First-principles data

Ga-for-Si substitution at plane 3, site 1 (4-fold coordinated by Si) in a-Ti0.33Si0.67-on-Si contact sample 2
functional: HSE06 + SOC
segregation energy relative to the bulk: -0.54 eV
electron barrier height shift: 0.474 eV

Al-for-Si substitution at plane 2, site 1 (4-fold coordinated by Si) in a-Ti0.33Si0.67-on-Si contact sample 2
functional: r²SCAN (our DFT code, unrelaxed)
segregation energy relative to the bulk: -0.21 eV
electron barrier height shift: 0.356 eV

In substituting for Si in atomic plane 3 of the interface between amorphous Ti0.33(Si,Ge)0.67 and Si0.5Ge0.5 (site 1, coordinated by 3 Ge and 1 Si, sample 4)
functional: HSE06 + SOC
segregation energy relative to the bulk: -0.8 eV
electron barrier height shift: 0.364 eV

Al for Si in plane 3 (site 1, with 2 Ge and 2 Si as neighbours) at a contact of amorphous Ti0.50(Si,Ge)0.50 on Si0.5Ge0.5, sample 2
functional: HSE06 + SOC
segregation energy relative to the bulk: -0.71 eV
electron barrier height shift: 0.332 eV

P for Si in plane 4 (site 1, with 4 Si as neighbours) at a contact of amorphous Ti0.50Si0.50 on Si, sample 3
functional: r²SCAN (our DFT code, on VASP's structure)
segregation energy relative to the bulk: -0.05 eV
electron barrier height shift: -0.296 eV

P substituting for Si in atomic plane 3 of the interface between amorphous Ti0.50(Si,Ge)0.50 and Si0.5Ge0.5 (site 1, coordinated by 3 Ge and 1 Si, sample 7)
functional: r²SCAN (VASP, relaxed)
segregation energy relative to the bulk: -0.55 eV
electron barrier height shift: -0.870 eV
added volume ΔV from the dopant: -0.101 Å^3

wide model 7 of the a-Ti0.50Si0.50/Si interface with S_Si in plane 4 (site 8, 4 Si in the first shell)
functional: r²SCAN (VASP, unrelaxed, k points: 3)
segregation energy relative to the bulk: -0.44 eV
electron barrier height shift: -0.520 eV

substitutional B on Si site 2 (1 Ni and 3 Si neighbors) in layer 1 of the a-Ni0.50Si0.50/Si interface (sample 3)
functional: HSE06 + SOC
segregation energy relative to the bulk: 0.15 eV
electron barrier height shift: 0.165 eV